First-principles data

DFT-r2SCAN predicts that one Co interstitial in phosphorus-doped silica glass with one P per eight Si (net charge +1, mean of the cells) (remark: the glass is a bond-switching model) has a Bader charge of Co at the migration saddle point of 0.80 e, a N↑ − N↓ at the saddle point of migration of 2 μB, a shortest interatomic distance to Co at the migration transition state of 1.96 Å and an E_strain(TS) of the amorphous host, migration of 0.76 eV.